| Compound | Symmetry | Method | Remark | Energy relative to the composition-weighted average of GeSiO4 and GeSnO4 in their C2 forms [meV atom⁻¹] |
|---|---|---|---|---|
| triclinic Ge2O8SiSn | No. 1 | PBEsol | doubtful: the cell and its end members may not have kept one structure | -1.342 |